Simulation summary

[DFT-r2SCAN] ScRhAl (space group P-62m): wavelength of the dip in reflectivity = 550 nm, reflectance R(λ_dip) = 48 %
[DFT-r2SCAN] N1 S3 Sc8 Se3 (space group R-3m): wavelength of the dip in reflectivity = 430 nm, reflectance R(λ_dip) = 24 %